PBEsol on rescaled r2SCAN geometries predicts that the substitutional-interstitial Cu-C pair (Cu on the Mo site) in molybdenum [Im-3m] (108-site supercell, 1.89 Å apart, sharing 4 host neighbours, C beside 5 Mo) (remark: not checked against measurements; the interaction reaches far, so further shells and periodic images may matter) has an E<sub>b</sub> (positive if bound) of 0.807 eV.
PBEsol on rescaled r2SCAN geometries gives the substitutional-interstitial Rh-H pair (Rh on the Cu site) in copper [Fm-3m] (108-site supercell) (remark: not checked against measurements) a binding energy (most stable structure identified, positive for attraction and negative for repulsion) of 0.212 eV.
DFT-r2SCAN predicts that the substitutional-interstitial Al-N pair (Al on the Ru site) in ruthenium metal [P6<sub>3</sub>/mmc] (96-site supercell) (remark: not checked against measurements; the interaction reaches far, so further shells and periodic images may matter) has a binding energy (most stable structure identified, positive for attraction and negative for repulsion) of 0.410 eV.
r2SCAN+rVV10 gives one Cd adatom on unsupported graphene with a divacancy whose 4 edge carbons are replaced in alternation by N and O (remark: this method missed its lab check; may not be converged) an E<sub>ads</sub> at the most favorable site, referenced to the isolated atom, positive for binding of 0.26 eV, a transition-state energy for penetration relative to the free atom of 1.05 eV, a formation energy at the most stable site, referenced to bulk Cd of 1.07 eV, an energy relative to bulk Cd at the transition state for passing through of 2.37 eV, an energy of the lowest-energy site referenced to the adatom on the pristine sheet of -0.08 eV and an energy relative to an adatom on the pristine sheet at the transition state for passing through of 1.22 eV.
RPBE-D3(0) on r2SCAN+rVV10 geometries gives one B atom on a free-standing trigonal-prismatic (1H) WSe<sub>2</sub> monolayer with one missing Se in each face at the closest possible spacing (remark: barely checked against measurements) a binding energy E<sub>b</sub> at the lowest-energy site (with respect to the isolated atom, positive for binding) of 5.34 eV and an energy of the deepest site relative to adsorption on the pristine sheet of -3.25 eV.
RPBE on rescaled r2SCAN geometries predicts that the complex of two titanium atoms replacing two aluminum atoms in ruthenium monoaluminide [Pm-3m] (CsCl type structure, 108-site supercell, 3.06 Å apart, on lattice sites 2.98 Å apart, sharing 4 host neighbours) (remark: not checked against measurements) has an E<sub>b</sub> (positive if bound) of -0.091 eV.
r2SCAN+rVV10 gives one H atom on free-standing monolayer h-BN with a six-atom hole (one ring) whose 6 rim atoms each carry one H (remark: barely checked against measurements) a binding energy E<sub>b</sub> at the lowest-energy site (with respect to the isolated atom, positive for binding) of 0.49 eV, an energy relative to ½ H<sub>2</sub>, at its deepest site of 1.84 eV and an energy of the deepest site relative to adsorption on the pristine sheet of -0.41 eV.
PBEsol on rescaled r2SCAN geometries gives the C-N interstitial pair in cobalt metal [Fm-3m] (108-site supercell, 4.97 Å apart, sharing no host neighbours, C beside 6 Co, N beside 6 Co) (remark: not checked against measurements) an E<sub>b</sub> (positive if bound) of -0.036 eV.
r2SCAN+rVV10 gives one H atom on free-standing graphene with a single C vacancy whose 3 rim atoms are replaced by N (remark: barely checked against measurements) a binding energy E<sub>b</sub> at the lowest-energy site (with respect to the isolated atom, positive for binding) of 4.83 eV, an energy relative to ½ H<sub>2</sub>, at its deepest site of -2.50 eV and an energy of the deepest site relative to adsorption on the pristine sheet of -3.98 eV.